We ran PBE on Ca2Pt3O8 [R-3m] and found that its calculated E_g^dir is 0.46 eV. When ThMnOsGe₂ [I4̄m2] is calculated with r²SCAN, the formation energy per atom is -0.55 eV per atom. When PbZn₂SnO₆ [R3] is calculated with r²SCAN+rVV10, the volume is 11.7 Å³/atom. We ran r²SCANh on CsAuO₂ [Cmcm] and found that its formation energy per atom is -0.86 eV per atom. When W₄MoRe₃ [P4̄m2] is calculated with PBE, the density is 18.25 g/cm^3, the decomposition energy ΔE_d (compound minus competing phases) is 48 meV atom⁻¹, the cohesive energy is 7.88 eV per atom and the D(E_F) is 0.93 per eV per atom. When ordered Na₀.₃₇₅Li₀.₆₂₅F [F222] (temperature: 800) is calculated with PET-MAD, by classical dynamics at 300 K, the α_L(300 K) from MD with a universal MLIP is 43.3 ppm/K. When Li3Ca4Zn5 [P-6m2] is calculated with r²SCAN, the density is 3.25 g/cm^3, the decomposition energy ΔE_d (compound minus competing phases) is 22 meV atom⁻¹, the cohesive energy is 1.89 eV per atom and the D(E_F) is 0.55 per eV per atom. We ran r²SCAN on KAg₂TaS₄ [I4̄2m] and found that its formation energy per atom is -0.87 eV per atom. We ran DD-r²SCANH with spin-orbit coupling on Li₉SbAs₂ [I4/mmm] and found that its calculated band gap is 1.79 eV. We ran r²SCAN+U on Na₁₁HgMo₄F₂₂ [P1] and found that its volume is 14.7 Å³/atom. We ran PBE on BaMgSn [P4/nmm] and found that its volume is 33.5 Å³/atom. We ran PBE+D3 on PBr₃ [Pnma] and found that its net magnetic moment μ is 0.00 μB/atom. When ordered Cs₀.₂Li₀.₈Cl [I4̄] is calculated with r²SCAN+rVV10, the density is 2.37 g/cm^3 and the cohesive energy is 3.49 eV per atom. When Na₄Al₃Si₃O₁₂(O₂) [P1] is calculated with r²SCAN, the formation energy per atom is -2.66 eV per atom. We ran r²SCAN+rVV10 on Ta₆C₃S [R3̄m] and found that its density is 13.50 g/cm^3, its cohesive energy is 8.41 eV per atom and its D(E_F) is 0.276 per eV per atom. We ran r²SCAN+rVV10 on LiMnP [P4/nmm] and found that its formation energy per atom is -0.63 eV per atom. When MnFeSiO₄ [Pnma] is calculated with r²SCAN+U, the density is 4.23 g/cm^3 and the decomposition energy ΔE_d (compound minus competing phases) is -5 meV atom⁻¹. Measurements on it find a density of 4.1 g/cm³ (olivine, printed as specific gravity). When Tl2HfO2F2 [Cmmm] is calculated with HSE06, the calculated band gap is 3.88 eV. We ran r²SCAN+rVV10 on ArCr₂CCl₂ [P3̄m1] and found that its formation energy per atom is -0.73 eV per atom. When ordered TlMg₀.₅Zn₀.₅F₃ [P4/mmm] is calculated with r²SCAN, the net magnetic moment μ is 0.00 μB/atom. When ScV₄C₅ [R3̄m] is calculated with r²SCAN, the net magnetic moment μ is 0.00 μB/atom. We ran r²SCAN+rVV10 on CsFeI₃ [P6₃/mmc] and found that its maximum local moment m_max is 3.53 Bohr magnetons and its saturation magnetic polarisation J_s is 0.00 T. When KHg(CN)2I [Cmcm] is calculated with r²SCAN+rVV10, the density is 4.15 g/cm^3, the decomposition energy ΔE_d (compound minus competing phases) is 368 meV atom⁻¹ and the cohesive energy is 4.15 eV per atom. When Li₁₀Ge₅IrO₁₈ [C2] is calculated with r²SCAN, the maximum local moment m_max is 1.07 Bohr magnetons, the saturation magnetic polarisation J_s is 0.00 T and the E(lowest non-FM order) − E(FM) is -23 meV per magnetic atom.